Calculated properties

c-Si, Te_Si–In_Si complex, charge 0, spin 1/2, about C3v symmetry, nucleus: Te with 3 Si at 2.60 to 2.61 Å and 1 In at 2.85 Å, part of the defect, 2.6 Å from the atom with the most spin by PBEsol on HSE06 geometries (remark: the cell is far too small for this state; the isotropic part lacks core polarization; in a test radical the isotropic part was over 25% off the all-electron value) → ¹²⁵Te isotropic hyperfine coupling constant A_iso -1807 MHz, anisotropic ¹²⁵Te hyperfine constant b (A∥ = a + 2b) -16.1 MHz